Calculated properties

Crystal & Space group & Functional & Effective mass of electrons along the crystallographic b axis [m0] \\
\hline
BaWF6 & C2/m & r²SCAN+U & 20 \\